| Crystal | Space group | Functional | Principal EFG component V$_{zz}$ at the Sr site [×10²¹ V/m²] | Sr-site field-gradient asymmetry parameter | Magnitude of the Sr quadrupole coupling constant [MHz] | Maximum strontium nuclear quadrupole resonance (NQR) frequency [MHz] |
|---|---|---|---|---|---|---|
| tetragonal Sr$_{2}$AuZn$_{4}$Si$_{3}$ | P$\bar{4}$m2, tetragonal | r²SCAN | -2.44 | 0.70 | 18.0 | 2.87 |